DFT results

CH3CN adsorbed on TiN(100) exposing both N and Ti atoms; rev-vdW-DF2; nearest surface Ti distance from adsorbate N 2.18 Å; C-H bond length of the adsorbed species 1.10 Å; intramolecular C–C bond length of the adsorbed species 1.45 Å; C-N bond length of the adsorbed species 1.16 Å